Computed values

With r2SCAN+rVV10, we obtain for trigonal O9Sr4Ta2 in P-3c1, #165 a computed energy gap of 4.65 eV. In the lab, O9Sr4Ta2 (cubic) shows a band gap of 4.81 eV (powder).
With DFT-HSE06, we obtain for rhombohedral NaO6SbSr3 in R-3c, #167 a computed energy gap of 4.88 eV.
Calculations on orthorhombic GePY2 in Cmcm, #63 with DFT-HSE06 yield a computed energy gap of 0.00 eV.
With DFT-r2SCAN, we obtain for Fe5Ga3 in I4/mmm a computed energy gap of 0.00 eV.